DFT results

According to PBE, the (010) surface plane of AlPd2 (space group No. 62) (4.1 Å thick film) has a near-Fermi-level density of states (DOS, window half-width ≈ 0.2 eV) of 0.449 states/eV per atom.

According to PBEsol, the (11-20) surface plane of CuIr (space group No. 187) (4.0 Å thick film) has a near-Fermi-level density of states (DOS, window half-width ≈ 0.2 eV) of 1.108 states/eV per atom.